W<sub>16</sub>Sc<sub>15</sub>LuN<sub>48</sub> (R3) by r2SCANh → computed E<sub>g</sub> 2.43 eV
Zn<sub>2</sub>MgSe<sub>3</sub> (Cc) by G0W0 with spin-orbit coupling → computed E<sub>g</sub> 3.14 eV